Calculated properties

Within r2SCAN+D3(BJ)-ATM, the (10-10) surface of LaPdHg (P-62m) (20.0 Å film) is found to have a surface energy of 1.28 J/m2.
Within r2SCAN, a (110) slab of Ca2RuRhO6 (C2/m) (8.9 Å thick film) (remark: doubtful: it includes the strain energy of another functional's geometry) is found to have a surface energy of 1.62 J/m2.
Within SevenNet-0 (machine-learned potential), a (100) slab of Hf3Si2 (P4/mbm) (7.0 Å thick film) is found to have a surface energy of 2.34 J/m2.
Within r2SCAN+SOC, a (0001) slab of YbAl2Ge2 (P-3m1) (13.5 Å thick film) is found to have a surface energy of 0.90 J/m2.
Within PBEsol, a (10-10) slab of La3IrSn3Ge2 (P-62m) (6.6 Å thick film) is found to have a surface energy of 0.74 J/m2.
The (100) surface of ZrVSb (I4/mmm) (8.0 Å film) was studied in PET-OMAD-S (machine-learned potential), where its surface energy equals 1.57 J/m2.
A (001) slab of NbRh8 (I4/mmm) (3.8 Å thick film) was studied in HSE06 (remark: doubtful: it includes the strain energy of another functional's geometry), where its surface energy equals 2.70 J/m2.
Within rev-vdW-DF2, a (101) slab of RbSrCl2Br (P4/mbm) (9.4 Å thick film) (remark: doubtful: it includes the strain energy of another functional's geometry) is found to have a surface energy of 0.32 J/m2.
A (0001) slab of InSn3 (P6_3/mmc) (8.2 Å thick film) was studied in PET-OMAD-S (machine-learned potential), where its surface energy equals 0.40 J/m2.
Within r2SCAN, a (101) slab of Ta4FeRh (P4/mcc) (7.8 Å thick film) is found to have a surface energy of 2.76 J/m2.
The (110) surface of Hf2ZrNi (P4/mmm) (11.2 Å film) was studied in r2SCAN+rVV10, where its surface energy equals 1.96 J/m2.
A (001) slab of potassium tetraiodoaurate(III) (P2_1/c) (13.5 Å thick film) was studied in PBEsol, where its surface energy equals 0.12 J/m2.
Within PBEsol, a (110) slab of EuIn4 (C2/m) (8.8 Å thick film) is found to have a surface energy of 0.68 J/m2.
The (11-20) surface of LaCoPoO6 (P312) (5.2 Å film) was studied in vdW-DF2 (remark: doubtful: it includes the strain energy of another functional's geometry), where its surface energy equals 0.52 J/m2.
A (11-20) slab of CdIn4As4Se (R3m) (6.5 Å thick film) was studied in HSE06, where its surface energy equals 0.53 J/m2.
A (001) slab of Ti2Ge (I4/mmm) (14.3 Å thick film) was studied in HSE06 (remark: doubtful: it includes the strain energy of another functional's geometry), where its surface energy equals 1.68 J/m2.
Within TM, the (100) surface of NdSeF (P4/nmm) (4.0 Å film) (remark: doubtful: it includes the strain energy of another functional's geometry) is found to have a surface energy of 0.58 J/m2.
The (100) surface of Mg2Sn5 (P4/mbm) (10.4 Å film) was studied in HSE06 (remark: doubtful: it includes the strain energy of another functional's geometry), where its surface energy equals 0.42 J/m2.
A (100) slab of Ta3NbV (C2/m) (13.2 Å thick film) was studied in PBEsol, where its surface energy equals 2.86 J/m2.
A (101) slab of AuGaSe2 (P4_2/m) (8.8 Å thick film) was studied in r2SCAN, where its surface energy equals 0.27 J/m2.
Within LDA, a (001) slab of sodium monophosphide (P2_12_12_1) (5.0 Å thick film) (remark: doubtful: it includes the strain energy of another functional's geometry) is found to have a surface energy of 0.37 J/m2.
Within r2SCAN+rVV10, a (100) slab of BaTiNiAs2 (I-4m2) (12.0 Å thick film) (remark: doubtful: it includes the strain energy of another functional's geometry) is found to have a surface energy of 1.31 J/m2.
A (10-10) slab of Ti3AsSe3 (P6_3/m) (8.5 Å thick film) was studied in HSEsol (remark: doubtful: it includes the strain energy of another functional's geometry), where its surface energy equals 0.98 J/m2.
A (010) slab of Sr2CaIn2As4 (C2/m) (8.5 Å thick film) was studied in HSE06 (remark: doubtful: it includes the strain energy of another functional's geometry), where its surface energy equals 0.75 J/m2.